First-principles data

Compound  Space group  Case  Method  Remark  Result
monoclinic HfO2  P21/c  C on O's site next to La on Hf's site, on the O site with 3 Hf neighbours at a mean 2.08 Å, net spin 1 μB at charge +2 and 2 μB at charge +1, in a metastable form at charge +2  HISS  it has rearranged away from the named sites; one charge is never the lowest (negative U); the host also self-traps holes; such barriers missed their lab check, and real ones can be far lower  hole capture barrier from Marcus theory (initial charge state +1) 0.27 eV
C  Fd-3m  vacancy of C next to interstitial H, net spin 2 μB at charge -1 and 1 μB at charge -2  DFT-r2SCAN  the carrier changes its orbital on the way; such barriers missed their lab check, and real ones can be far lower  non-radiative electron-capture barrier by Marcus theory, starting from charge state -1 0.24 eV
zinc-blende InP  F-43m  Cr on In's site, net spin 3 μB at charge 0 and 4 μB at charge -1  DD-r²SCAN  such barriers missed their lab check, and real ones can be far lower  non-radiative electron-capture barrier by Marcus theory, starting from charge state 0 0.17 eV; hole capture barrier from Marcus theory (initial charge state -1) 0.78 eV
gallium nitride (GaN)  -  In–Fe complex (In_Ga–Fe_Ga), spin-polarized, total moment 4 μB at charge state +1 and 5 μB at charge state 0  DFT-r2SCAN  from an extrapolated curve; such barriers missed their lab check, and real ones can be far lower  hole capture barrier from Marcus theory (initial charge state 0) 0.06 eV
zinc-blende SiGe  No. 216  Ir incorporated on the Si sublattice, ordered alloy, total magnetic moment 0 μB for q = +1 and 1 μB for q = 0  DD-r²SCAN  such barriers missed their lab check, and real ones can be far lower  non-radiative electron-capture barrier by Marcus theory, starting from charge state +1 0.50 eV; classical hole capture barrier at charge 0 from the configuration coordinate diagram 0.53 eV; hole capture barrier from Marcus theory (initial charge state 0) 0.36 eV
tetragonal SrTiO3  No. 140  Cr incorporated on the Ti sublattice, spin-polarized, total moment 0 μB at charge state +2 and 1 μB at charge state +1  DFT-r2SCAN  the same atoms are lower as another defect; depends on the cell's size; may include a distortion of the host itself; such barriers missed their lab check, and real ones can be far lower  non-radiative electron-capture barrier by Marcus theory, starting from charge state +2 0.34 eV; classical hole capture barrier at charge +1 from the configuration coordinate diagram 0.04 eV; hole capture barrier from Marcus theory (initial charge state +1) 0.04 eV
zinc-blende GaAs  F-43m  Ir on Ga's site, net spin 0 μB at charge +2 and 1 μB at charge +1  DD-r²SCAN  such barriers missed their lab check, and real ones can be far lower  non-radiative electron-capture barrier by Marcus theory, starting from charge state +2 2.05 eV; classical hole capture barrier at charge +1 from the configuration coordinate diagram 0.00 eV; hole capture barrier from Marcus theory (initial charge state +1) 0.00 eV
zinc-blende GaP  F-43m  Pd on Ga's site, net spin 3 μB at charge 0 and 2 μB at charge -1  DFT-r2SCAN  the spin is unsure; such barriers missed their lab check, and real ones can be far lower  non-radiative electron-capture barrier by Marcus theory, starting from charge state 0 1.69 eV; hole capture barrier from Marcus theory (initial charge state -1) 0.31 eV
magnesium oxide (MgO)  -  Pt incorporated on the Mg sublattice, spin-polarized, total moment 2 μB at charge state 0 and 1 μB at charge state -1  DFT-HSE06  such barriers missed their lab check, and real ones can be far lower  non-radiative electron-capture barrier by Marcus theory, starting from charge state 0 0.01 eV; classical hole capture barrier at charge -1 from the configuration coordinate diagram 2.30 eV; hole capture barrier from Marcus theory (initial charge state -1) 1.84 eV
HfZrO4  Pc  Mg on Hf's site next to interstitial H, net spin 1 μB at charge -2 and 0 μB at charge -3  HISS  one charge is never the lowest (negative U); the pair isn't bound at some charges; one vibration describes it poorly; the host also self-traps holes; from an extrapolated curve; such barriers missed their lab check, and real ones can be far lower  hole capture barrier from Marcus theory (initial charge state -3) 0.06 eV
bixbyite In2O3  -  vacancy–Zn complex (V_In–Zn_In), on In bonded to 6 O at 2.18 Å on average and In bonded to 6 O at 2.19 Å on average, magnetization 3 μB per cell at charge +1 and 2 μB per cell at charge 0  DFT-HSE06  the same atoms are lower as another defect; the spin is unsure; the carrier changes its orbital on the way; the host also self-traps holes; such barriers missed their lab check, and real ones can be far lower  hole capture barrier from Marcus theory (initial charge state 0) 0.01 eV
zinc selenide (ZnSe)  -  Ti incorporated on the Zn sublattice, spin-polarized, total moment 0 μB at charge state +2 and 1 μB at charge state +1  DFT-HSE06  such barriers missed their lab check, and real ones can be far lower  non-radiative electron-capture barrier by Marcus theory, starting from charge state +2 1.88 eV; classical hole capture barrier at charge +1 from the configuration coordinate diagram 0.01 eV; hole capture barrier from Marcus theory (initial charge state +1) 0.01 eV
cubic Y2O3  Ia-3  vacancy of Y, on the Y site with 6 O neighbours at a mean 2.28 Å, net spin 2 μB at charge +1 and 1 μB at charge 0  HISS  the carrier changes its orbital on the way; such barriers missed their lab check, and real ones can be far lower  non-radiative electron-capture barrier by Marcus theory, starting from charge state +1 2.16 eV
beta-Ga2O3  No. 12  Se incorporated on the O sublattice, O sublattice position coordinated by 3 Ga atoms, mean separation 1.91 Å, total spin magnetization 0 μB (charge state +4), 1 μB (charge state +3), metastable state of the +4 defect  DFT-r2SCAN  it has rearranged away from the named sites; one charge is never the lowest (negative U); an unsure charge correction; the host also self-traps holes; from an extrapolated curve; such barriers missed their lab check, and real ones can be far lower  hole capture barrier from Marcus theory (initial charge state +3) 0.28 eV
low quartz (SiO2)  -  vacancy–Sn complex (V_Si–Sn_Si), spin-polarized, total moment 0 μB at charge state -2 and 1 μB at charge state -3  HISS  the same atoms are lower as another defect; a lower electronic state was found; it has rearranged away from the named sites; one charge is never the lowest (negative U); an unsure charge correction; one vibration describes it poorly; the carrier changes its orbital on the way; from an extrapolated curve; such barriers missed their lab check, and real ones can be far lower  non-radiative electron-capture barrier by Marcus theory, starting from charge state -2 0.88 eV
anatase TiO2  I41/amd  vacancy of Ti, net spin 1 μB at charge -1 and 0 μB at charge -2, in a metastable form at charge -1  DFT-r2SCAN  one charge is never the lowest (negative U); from an extrapolated curve; such barriers missed their lab check, and real ones can be far lower  non-radiative electron-capture barrier by Marcus theory, starting from charge state -1 0.00 eV
β-Si3N4  -  H–Ti complex (H_i–Ti_Si), spin-polarized, total moment 0 μB at charge state -1 and 1 μB at charge state -2  HISS  such barriers missed their lab check, and real ones can be far lower  non-radiative electron-capture barrier by Marcus theory, starting from charge state -1 0.30 eV
3C-SiC  F-43m  Zn on Si's site, net spin 1 μB at charge -1 and 0 μB at charge -2  DFT-r2SCAN  from an extrapolated curve; such barriers missed their lab check, and real ones can be far lower  non-radiative electron-capture barrier by Marcus theory, starting from charge state -1 0.11 eV; classical hole capture barrier at charge -2 from the configuration coordinate diagram 0.56 eV; hole capture barrier from Marcus theory (initial charge state -2) 0.45 eV
Si  -  Sn–In complex (Sn_Si–In_Si), spin-polarized, total moment 1 μB at charge state 0 and 0 μB at charge state -1  HISS  the pair isn't bound at some charges; such barriers missed their lab check, and real ones can be far lower  non-radiative electron-capture barrier by Marcus theory, starting from charge state 0 0.84 eV; hole capture barrier from Marcus theory (initial charge state -1) 0.15 eV
sapphire (Al2O3)  -  Hg incorporated on the Al sublattice, spin-polarized, total moment 0 μB at charge state -1 and 1 μB at charge state -2  DD-r²SCAN  such barriers missed their lab check, and real ones can be far lower  non-radiative electron-capture barrier by Marcus theory, starting from charge state -1 0.01 eV
α-quartz GeO2  No. 152  B incorporated on the Ge sublattice, N↑ − N↓ equivalent to 2 μB at q = +1 and 1 μB at q = 0, higher-lying local minimum at q = 0  DD-r²SCAN  the same atoms are lower as another defect; the carrier changes its orbital on the way; a real capture probably passes through an excited state; such barriers missed their lab check, and real ones can be far lower  hole capture barrier from Marcus theory (initial charge state 0) 0.00 eV
hexagonal La2O3  P-3m1  Cr on La's site, net spin 3 μB at charge 0 and 4 μB at charge -1  DFT-HSE06  the carrier changes its orbital on the way; one vibration describes it poorly; such barriers missed their lab check, and real ones can be far lower  non-radiative electron-capture barrier by Marcus theory, starting from charge state 0 0.04 eV
α-BeO  -  Li incorporated on the Be sublattice, spin-polarized, total moment 2 μB at charge state +1 and 1 μB at charge state 0  DFT-r2SCAN  one charge would lose its carrier to a band; depends on the cell's size; from an extrapolated curve; such barriers missed their lab check, and real ones can be far lower  hole capture barrier from Marcus theory (initial charge state 0) 0.20 eV
InGaZnO4  P2/m  interstitial O next to interstitial O, with its cations ordered, net spin 0 μB at charge 0 and 1 μB at charge -1, in a metastable form at charge 0  HISS  a lower electronic state was found; it has rearranged away from the named sites; one charge is never the lowest (negative U); the pair isn't bound at some charges; one vibration describes it poorly; from an extrapolated curve; such barriers missed their lab check, and real ones can be far lower  non-radiative electron-capture barrier by Marcus theory, starting from charge state 0 0.59 eV; hole capture barrier from Marcus theory (initial charge state -1) 0.10 eV
zinc telluride (ZnTe)  -  Sn incorporated on the Zn sublattice, spin-polarized, total moment 0 μB at charge state +2 and 1 μB at charge state +1  DD-r²SCAN  such barriers missed their lab check, and real ones can be far lower  non-radiative electron-capture barrier by Marcus theory, starting from charge state +2 1.43 eV; classical hole capture barrier at charge +1 from the configuration coordinate diagram 0.21 eV; hole capture barrier from Marcus theory (initial charge state +1) 0.14 eV
rutile SnO2  P42/mnm  Ni on Sn's site, net spin 0 μB at charge 0 and 1 μB at charge -1, in a metastable form at charge -1  HISS  a lower electronic state was found; such barriers missed their lab check, and real ones can be far lower  non-radiative electron-capture barrier by Marcus theory, starting from charge state 0 0.57 eV; classical hole capture barrier at charge -1 from the configuration coordinate diagram 0.08 eV; hole capture barrier from Marcus theory (initial charge state -1) 0.06 eV
baddeleyite (ZrO2)  -  C interstitial defect, N↑ − N↓ equivalent to 0 μB at q = +4 and 1 μB at q = +3, higher-lying local minimum at q = +3  DFT-r2SCAN  one charge is never the lowest (negative U); such barriers missed their lab check, and real ones can be far lower  non-radiative electron-capture barrier by Marcus theory, starting from charge state +4 0.01 eV
rhombohedral perovskite LaAlO3  -  H interstitial defect, spin-polarized, total moment 1 μB at charge state 0 and 0 μB at charge state -1  HISS  one charge is never the lowest (negative U); one vibration describes it poorly; such barriers missed their lab check, and real ones can be far lower  non-radiative electron-capture barrier by Marcus theory, starting from charge state 0 0.03 eV
hafnon (HfSiO4)  -  Ge incorporated on the Hf sublattice, spin-polarized, total moment 0 μB at charge state 0 and 1 μB at charge state -1  DFT-HSE06  one charge is never the lowest (negative U); such barriers missed their lab check, and real ones can be far lower  non-radiative electron-capture barrier by Marcus theory, starting from charge state 0 0.39 eV; classical hole capture barrier at charge -1 from the configuration coordinate diagram 1.76 eV; hole capture barrier from Marcus theory (initial charge state -1) 0.91 eV
cubic BAs  F-43m  As on B's site, net spin 1 μB at charge +1 and 0 μB at charge 0  DD-r²SCAN  such barriers missed their lab check, and real ones can be far lower  non-radiative electron-capture barrier by Marcus theory, starting from charge state +1 1.26 eV
aluminum nitride (AlN)  -  H–B complex (H_i–B_Al), N↑ − N↓ equivalent to 1 μB at q = 0 and 0 μB at q = -1, higher-lying local minimum at q = 0  HISS  one charge is never the lowest (negative U); such barriers missed their lab check, and real ones can be far lower  hole capture barrier from Marcus theory (initial charge state -1) 0.60 eV